SnGe3HfSiN8 (Pm), +0.75% uniaxial strain along [100] | PBE | a: 8.235 Å | unit cell dimension b: 3.192 Å | lattice parameter c: 8.391 Å | crystallographic density Dx: 5.638 g/cm³ | mean nearest-neighbour distance: 1.864 Å | shortest Ge nearest-neighbour distance: 1.851 Å